Q: What does optB88-vdW give for Y4FeRuNi2 in I4/mmm?
A: The theoretical energy gap is 0.00 eV.

Task: estimate the hybrid DFT (HSE06) result for EuLaPo$_{2}$ in #123 (shear strain of +1.5% between the [001] and [100] directions).
Answer: theoretical energy gap 0.00 eV

Q: What does DFT (r2SCAN) give for Al$_{3}$AgPtRu in #38?
A: The theoretical energy gap is 0.00 eV.

Task: estimate the DD-r2SCANH+SOC result for BiLi$_{2}$Cs in #59.
Answer: theoretical energy gap 1.03 eV